| formula | system | theory | remark | ΔE_ads before reaction (negative if bound) [eV] |
|---|---|---|---|---|
| fluorinated m-HfO2(-111) with 18.3 F/nm² | ligand transfer F* + BCl3 → Cl* + BFCl2, which hands Cl to a top Hf atom (originally bonded to 5 F and 3 O; already with 1 Cl in place of as many F), in-plane supercell area: 1.31 nm2 | rev-vdW-DF2//r²SCAN+rVV10 | not checked against measurements; the starting surface has a lower form; the surface is metastable, as it has a lower form | -0.32 |